When MgNa<sub>4</sub>Se<sub>6</sub>Si<sub>2</sub> (C2) is calculated with r²SCAN's harmonic phonons, and in part a learned potential's expansion of a structure that it relaxed and DFT didn't, the band gap shift due to zero-point motion, with phonons from r2SCAN is -274 meV, the band gap renormalization at 300 K relative to the static lattice (r2SCAN phonons) is -492 meV and the dE_g/dT near 300 K (r2SCAN phonons) is -1.095 meV/K.
When ScGa7N8 (Cm) is calculated with r²SCAN's harmonic phonons, and in part a learned potential's expansion of a structure that it relaxed and DFT didn't, the band gap shift due to zero-point motion, with phonons from r2SCAN is -264 meV, the band gap renormalization at 300 K relative to the static lattice (r2SCAN phonons) is -334 meV and the dE_g/dT near 300 K (r2SCAN phonons) is -0.441 meV/K.
We ran r²SCAN's harmonic phonons, and in part a learned potential's expansion of a structure that it relaxed and DFT didn't on Li<sub>2</sub>Se<sub>2</sub>Sr (P-3m1) and found that its band gap shift due to zero-point motion, with phonons from r2SCAN is -158 meV, its band gap renormalization at 300 K relative to the static lattice (r2SCAN phonons) is -239 meV and its dE_g/dT near 300 K (r2SCAN phonons) is -0.464 meV/K.
When post-perovskite calcium metastannate is calculated with r²SCAN's harmonic phonons, and in part a learned potential's expansion of a structure that it relaxed and DFT didn't, the band gap shift due to zero-point motion, with phonons from r2SCAN is -567 meV, the band gap renormalization at 300 K relative to the static lattice (r2SCAN phonons) is -724 meV and the dE_g/dT near 300 K (r2SCAN phonons) is -1.000 meV/K.
We ran r²SCAN's harmonic phonons, and in part a learned potential's expansion of a structure that it relaxed and DFT didn't on BaZn(BO3)F (P-6) and found that its band gap shift due to zero-point motion, with phonons from r2SCAN is -585 meV, its band gap renormalization at 300 K relative to the static lattice (r2SCAN phonons) is -865 meV and its dE_g/dT near 300 K (r2SCAN phonons) is -1.502 meV/K.